Simulation summary

| crystal | space group | method | N(E) within ~0.2 eV of E$_F$ [states/eV per atom] |
|---|---|---|---|
| CdSnSTe | I$\bar{4}$m2 | hybrid DFT (HSE06) | 0.132 |